DFT results

gas-phase reaction Ru(acac)3 + H2O → Ru(OH)(acac)2 + Hacac, acac: acetylacetonato by r2SCAN-D4//PBE0-D3(BJ) (remark: not checked against measurements; the saddle lies below the separated products; the barrier from the reactants' complex may be much higher) -> apparent enthalpy barrier of the single step at 298 K, relative to infinitely separated reactants 88.3 kJ/mol
the gas-phase reaction Mo(OtBu)6 + H2O → Mo(OH)(OtBu)5 + tBuOH by r2SCAN-D4//PBE0-D3(BJ) (remark: not checked against measurements; the barrier from the reactants' complex may be much higher) -> apparent enthalpy barrier of the single step at 298 K, relative to infinitely separated reactants 144.5 kJ/mol
the gas-phase reaction Hf(N(CH3)2)3Cp + SiH3OH → Hf(N(CH3)2)2(OSiH3)Cp + HN(CH3)2, second reactant: a molecular model of a lone silanol, in its smallest model; surface modeled: silica by r2SCAN-D4//ωB97X-D3(BJ) (remark: not checked against measurements) -> ΔH‡(298 K) relative to separated reactants on the singlet surface -29.9 kJ/mol
gas-phase reaction SiH3N(C(CH3)(NCH(CH3)2))(CH(CH3)2) → HiPr-amd + SiH2, HiPr-amd: N,N'-diisopropylacetamidine by RPBE//PBE0-D3(BJ) (remark: the same calculation in ωB97M-V missed its lab check on main-group barriers; the saddle lies below the separated products) -> ΔH‡_298 (single step) 119.8 kJ/mol
gas-phase protolysis Ru(C2H5)Cp(CO)2 + CH3OH → Ru(C2H5)(CH3O)(CO)2 + CpH by ωB97M-V//ωB97X-D3(BJ) (remark: this method missed its lab check on activation energies; the saddle lies below the separated products; part of the path wasn't followed, so the barrier may be higher) -> ΔH‡(298 K) relative to separated reactants on the singlet surface 135.3 kJ/mol
TiF4 + HCOOH → Ti(HCOO)F3 + HF (gas-phase protonolysis) by PBE0-D3(BJ)//ωB97X-D3(BJ) (remark: the same calculation in ωB97M-V missed its lab check on activation energies; the saddle lies below the separated products) -> ΔH‡(298 K) relative to separated reactants on the singlet surface 29.8 kJ/mol
gas-phase reaction Mo(NEtMe)6 + NH3 → Mo(NH2)(NEtMe)5 + HNEtMe by ωB97M(2)//PBE0-D3(BJ) (remark: not checked against measurements; the barrier from the reactants' complex may be much higher) -> apparent enthalpy barrier of the single step at 298 K, relative to infinitely separated reactants 261.4 kJ/mol
the gas-phase oxidative addition PtCl2(CO)2 + SiH4 → PtH(SiH3)Cl2(CO)2 by CCSD(T)//ωB97X-D3(BJ) (remark: the same calculation in ωB97M-V missed its lab check on activation energies; its basis overbinds saddles with such heavy atoms, so the barrier is probably too low) -> ΔH‡(298 K) relative to separated reactants on the singlet surface 87.4 kJ/mol
the gas-phase reaction Si(OMe)3(OtBu) → Si(OH)(OMe)3 + Me2C=CH2 by r2SCAN-D4//PBE0-D3(BJ) (remark: not checked against measurements) -> ΔH^‡(298 K), single step 204.9 kJ/mol
gas-phase reaction Al(CH3CH(CH2)CH3)2Br → Al(CH3CH(CH2)CH3)(CH3)Br + CH3CHCH2 by rev-vdW-DF2//PBE0-D3(BJ) (remark: the same calculation in ωB97M-V missed its lab check on main-group barriers) -> ΔH‡_298 (single step) 129.7 kJ/mol
the gas-phase protolysis CoCp(CO)2 + HI → CoI(CO)2 + CpH by PBE0-D3(BJ)//ωB97X-D3(BJ) (remark: the same calculation in ωB97M-V missed its lab check on activation energies) -> ΔH‡(298 K) relative to separated reactants on the singlet surface 78.0 kJ/mol
gas-phase CH4 activation by RhCl(CO)2 through oxidative addition to yield RhH(CH3)Cl(CO)2 by ωB97M-V//ωB97X-D3(BJ) (remark: this method missed its lab check on activation energies) -> ΔH‡(298 K) relative to separated reactants on the singlet surface 61.3 kJ/mol
gas-phase reaction Cd(OEt)2 → Cd(OH)(OEt) + C2H4 by CCSD(T)//PBE0-D3(BJ) (remark: not checked against measurements) -> ΔH^‡(298 K), single step 242.5 kJ/mol
gas-phase reaction SiH3CH3 → SiHCH3 + H2 by rev-vdW-DF2//PBE0-D3(BJ) (remark: the same calculation in ωB97M-V missed its lab check on main-group barriers) -> ΔH‡_298 (single step) 226.5 kJ/mol
gas-phase reaction Al(N(CH3)2)2(MeCp) → AlH(N(CH3)2)2 + cyclo[C(CH2)CHCHCHCH] by optB88-vdW//PBE0-D3(BJ) (remark: the same calculation in ωB97M-V missed its lab check on main-group barriers; a bond opens before this saddle, over an unknown barrier) -> ΔH‡_298 (single step) 166.1 kJ/mol
gas-phase reaction Zr(N(CH3)2)4 + HOSiH2OSiH2OH → Zr(OSiH2OSiH2OH)(N(CH3)2)3 + HN(CH3)2, path: proton relay through the neighboring OH; second reactant: a molecular model of a pair of neighbouring silanols; surface modeled: silica by PW6B95-D3(BJ)//ωB97X-D3(BJ) (remark: not checked against measurements; the direct proton transfer may be lower) -> ΔH‡(298 K) relative to separated reactants on the singlet surface -69.4 kJ/mol